DFT results

Nb₄BPTe₂ in #164, biaxial ε∥ = -1.5%, (0001) plane by PET-OMat-S (machine-learned potential) → strain energy Es 4.778 meV per atom, mean biaxial stress (tension positive) -2.839 GPa
tetragonal SiS2 in I-42d, -0.75% biaxial strain in the (001) plane by GW (G₀W₀@PBE) → computed minimum direct energy gap 4.084 eV